Computed values

At the GGA-PBEsol level, Rb4BeAsP (P1) shows a cell volume per atom of 36 Å³ per atom.
At the TASK level, AuCl3 (P21/c) (at 4 GPa) shows a theoretical minimum direct energy gap of 1.612 eV.
According to DFT-LDA, trigonal Cr₄Zn₂CO (P3̄m1, No. 164) (remark: not the ground state; doubtful: it includes the strain energy of another functional's geometry) has an E_f of -0.3 eV atom⁻¹.
At the r²SCAN level, tetragonal Ni₆SiGe (P4/mmm, No. 123) (+1% uniaxial strain along [100]) shows a length of lattice vector c of 6.981 Å, a D_calc of 8.738 g/cm3, a mean nearest-neighbour distance of 2.446 Å, a minimum distance from Si to its nearest neighbors of 2.433 Å, a d_max from Si to its first coordination shell of 2.483 Å and a mean strain normal to the load axis of -0.324 %.
At the GGA-PBEsol level, orthorhombic CrNi₃ (Pmmn, No. 59) shows a cell volume per atom of 10 Å³ per atom.
At the MACE-MPA-0+D3(BJ) (machine-learned potential) level, rhombohedral MgZnO₂ (R3̄m, No. 166) shows a cell volume per atom of 10 Å³ per atom.
At the GGA-PBEsol level, Pt3Ni5 (I-4m2) (remark: without LO-TO splitting) shows a highest Γ-point phonon frequency of 258 cm⁻¹.
According to SOGGA, Zr6C (P-31m) has an electronic DOS in a window of about ±0.2 eV centered on the Fermi energy of 0.951 states/eV per atom.